Computed values

Task: estimate the rVV10 result for trigonal Sc<sub>2</sub>Ge<sub>2</sub>Se<sub>5</sub> (P-3m1, #164).
Answer: heat of formation -1.0 eV atom⁻¹

Task: estimate the PBEsol+D3 result for monoclinic GeSiO<sub>4</sub> (Cm, #8) (Cm order with 25% unlike pairs) (remark: doubtful: it includes the strain energy of another functional's geometry).
Answer: heat of formation -2.1 eV atom⁻¹

Task: estimate the MACE-MPA-0 (machine-learned potential) result for rhombohedral Zr<sub>2</sub>V<sub>3</sub>N<sub>5</sub> (R-3m, #166).
Answer: heat of formation -1.3 eV atom⁻¹

Task: estimate the r2SCAN+D3(BJ) result for trigonal Al<sub>3</sub>As<sub>2</sub>Sb (P3m1, #156).
Answer: heat of formation -0.4 eV atom⁻¹

Task: estimate the rSCAN result for tetragonal Ta<sub>3</sub>NbRu<sub>4</sub> (I4/mmm, #139) (remark: doubtful: it includes the strain energy of another functional's geometry).
Answer: heat of formation -0.3 eV atom⁻¹

Task: estimate the PBE+U result for Na3FeP2O8 (C2/c).
Answer: heat of formation -2.5 eV atom⁻¹

Task: estimate the LDA result for trigonal HfSeTe (P3m1, #156).
Answer: heat of formation -1.1 eV atom⁻¹

Task: estimate the GGA-PBEsol result for trigonal InAl<sub>2</sub>P<sub>3</sub> (P3m1, #156).
Answer: heat of formation -0.4 eV atom⁻¹